We ran r2SCAN on TaPtAl (space group F-43m) and found that its volume per atom is 18 Å^3/atom.
When Sr2Ir2ZnGa (space group Ibam) is calculated with r2SCAN, the heat of formation is -0.4 eV per atom.
When MnSb3 (space group Pnma) is calculated with r2SCAN, the net magnetization is 0.9 μB/atom.
When Ag₃Bi₃GeS₈ (space group R-3m, no. 166) is calculated with HSE06, the computed smallest valence-to-conduction band separation at the same k-point is 1.36 eV, the computed SOC-corrected band gap is 0.69 eV and the computed lowest direct energy gap with spin–orbit effects is 1.21 eV.
We ran r2SCAN+rVV10 on Au₅Sb₄ (space group I4/m, no. 87) and found that its density of states at the Fermi level is 0.47 per eV per atom.
We ran r2SCAN on SrMnGe (space group P4/nmm, no. 129) and found that its net magnetization is 0.0 μB/atom.
We ran r2SCAN on Sr₂CaO₃ (space group P-3m1, no. 164) and found that its in-plane (ab) electron effective mass is 0.53 mₑ and its electron effective mass along c is 0.55 mₑ.
We ran r2SCAN shifted to the HSE06 gap on DyYN2 (space group P4/mmm) and found that its zero-frequency electronic refractive index is 3.00, its optical permittivity ε_opt is 8.98, its refractive index at a wavelength of 589 nm is 2.96, its double refraction at long wavelengths is 0.005, its birefringence at 589 nm is 0.003 and its direct-transition absorption onset at α = 1 × 10⁴ cm⁻¹ is 1.30 eV.